DFT results

Hf2InB2 (space group No. 65) / r2SCAN+SOC / formation energy: -0.67 eV/atom
Sc3HfCu2 (space group No. 123), (110) surface plane, t_film = 9.0 Å / DFT (PBEsol) / density of states within about 0.2 eV of the Fermi level: 1.151 states/eV per atom
PdAu4In (space group No. 12), (100) surface plane, t_film = 13.0 Å / DFT-LDA / work function: 4.90 eV
ThPtAl (space group P-62m) / DFT (PBEsol) / density of states within about 0.2 eV of the Fermi level: 0.463 states/eV per atom